Computed values

With hybrid DFT (HSE06), we obtain for Hf4AlPb [I422] (remark: doubtful) an energy relative to the composition-weighted average of Hf2Pb and Hf2Al in their I4/mcm forms of -32.04 meV atom⁻¹.